First-principles data

Crystal & Symmetry & System & Method & E$_{vac}$ − E$_{CBM}$ [eV] \\
\hline
monoclinic O$_{6}$Si$_{2}$W & C2/c & (001) surface plane, slab thickness = 4.8 Å & HSE06 hybrid DFT & 5.00 \\
BrRhTe & - & isolated sheet & SCAN+rVV10 & 5.27 \\
CaBiS2Cl & C2/m & (100) surface, 19.7 Å film & GGA-PBEsol & 4.14 \\
Na3CrO4 & - & (100) film, about 10 Å thick (on the ordered crystal's own axes), with Se for the outermost O & r2SCAN meta-GGA & 5.04 \\
rhombohedral ordered Mg$_{0.2}$Cd$_{0.8}$Se$_{0.4}$Te$_{0.6}$ & R3m & (11$\bar{2}$0) surface plane, slab thickness = 4.5 Å & HSE03 & 3.35 \\
monoclinic ordered Cd$_{0.6}$Zn$_{0.4}$S$_{0.6}$Te$_{0.4}$ & Cm & (010) surface plane, slab thickness = 6.3 Å & HISS & 3.40 \\
tetragonal CdSSe$_{2}$Zn$_{2}$ & I$\bar{4}$m2 & (100) surface plane, slab thickness = 6.0 Å & r2SCAN meta-GGA & 3.75 \\
Sr2HgAsSb & Cmc21 & (110) surface, 8.8 Å film & HSE06 hybrid DFT & 2.09 \\